First-principles data

Task: estimate the DFT-PBEsol result for CdZn4O5 [Cm, no. 8] (+1.6% equibiaxial strain in (001), other strain components zero) (remark: doubtful: the gap is so narrow that the bands may be inverted).
Answer: effective mass of electrons 0.05 m_e

Task: estimate the optB88-vdW result for SnGeSi2O8 [Imm2, no. 44] (+0.5% [010] uniaxial strain).
Answer: effective mass of electrons 0.28 m_e

Task: estimate the rSCAN result for Al8P7As [Cm, no. 8] (remark: doubtful).
Answer: effective mass of electrons 0.23 m_e

Task: estimate the DFT-PBEsol result for CaZn3O4 [I-42m, no. 121] (+1% [100] uniaxial strain).
Answer: effective mass of electrons 0.26 m_e

Task: estimate the DFT-PBE result for Ba3Zr2SnO9 [P4/mmm].
Answer: effective mass of electrons 0.43 m_e

Task: estimate the rVV10 result for AlB3N4 [Imm2].
Answer: effective mass of electrons 0.92 m_e

Task: estimate the DFT-PBEsol result for titanium orthosilicate [F-43m, no. 216].
Answer: effective mass of electrons 3.73 m_e

Task: estimate the PBE+D3 result for Ge3Si3N8 [Cc, no. 9] ((100) in-plane biaxial strain of +2%).
Answer: effective mass of electrons 0.38 m_e